Computed values

[TASK] trigonal HfTi2SnC4 (P3m1, #156) (remark: doubtful): conduction-band effective mass = 0.90 m_e
[r²SCAN] tetragonal Y2ScInN4 (P4/mmm, #123) (remark: doubtful: the gap is so narrow that the bands may be inverted): conduction-band effective mass = 0.07 m_e
[rVV10] monoclinic YBi3S4Se2 (Pm, #6): conduction-band effective mass = 0.30 m_e
[r²SCAN] rhombohedral Rb3AuC4N4 (R3c, #161) (remark: doubtful: two programs disagree under PBEsol): conduction-band effective mass = 2.22 m_e
[r²SCAN] rhombohedral ZnCN2 (R-3m, #166): conduction-band effective mass = 0.67 m_e
[GGA-PBEsol] tetragonal Mg2CuGaS4 (I-42m, #121): conduction-band effective mass = 0.20 m_e
[TASK] triclinic GaPOSe3 (P1, #1): conduction-band effective mass = 1.00 m_e
[WC] rhombohedral MgZnO2 (R3m, #160), +1% (0001) biaxial strain: conduction-band effective mass = 0.24 m_e
[GLLB-SC] ZnSiN2 (I-42d): conduction-band effective mass = 0.33 m_e
[GGA-PBEsol] orthorhombic Al5Sb3Se3 (Pmm2, #25): conduction-band effective mass = 0.20 m_e
[GGA-PBEsol] monoclinic Fr2K3I2Br3 (C2/m, #12): conduction-band effective mass = 0.34 m_e
[WC] orthorhombic Al6P5As (C222, #21): conduction-band effective mass = 0.31 m_e
[GGA-PBEsol] YSc3Pt4Sb4 (P-43m): conduction-band effective mass = 1.14 m_e
[r²SCAN] hexagonal RbAlPH (P63mc, #186): conduction-band effective mass = 0.43 m_e
[MN15-L] KLiSeO4 (F-43m): conduction-band effective mass = 0.92 m_e
[r²SCAN] orthorhombic Ba2PbSrO4 (Cmmm, #65): conduction-band effective mass = 0.59 m_e
[r²SCAN] NaCd2GaS4 (I-42m): conduction-band effective mass = 0.21 m_e
[vdW-DF2] triclinic MgCd3Zn2Se6 (P1, #1): conduction-band effective mass = 0.06 m_e
[r2SCAN+D3(BJ)] rhombohedral HgZn4STe4 (R3m, #160) (remark: doubtful: the gap is so narrow that the bands may be inverted): conduction-band effective mass = 0.08 m_e
[r2SCAN+SOC] monoclinic CsRbThGeS4 (P2/m, #10): conduction-band effective mass = 0.72 m_e
[MVS] orthorhombic Ca3MgAsSe2Cl (Immm, #71) (remark: doubtful): conduction-band effective mass = 0.42 m_e
[rev-vdW-DF2] rhombohedral Cu3TaS3Te (R3m, #160): conduction-band effective mass = 1.23 m_e
[r²SCAN] RbSnInBr6 (P312): conduction-band effective mass = 0.93 m_e
[GGA-PBEsol] monoclinic Al4TiO8 (C2/m, #12) (remark: doubtful): conduction-band effective mass = 1.89 m_e